r2SCAN predicts that Zr6Al2P (P-62m, #189) has a density of states N(E) averaged over approximately E_F ± 0.2 eV of 0.880 states/eV per atom.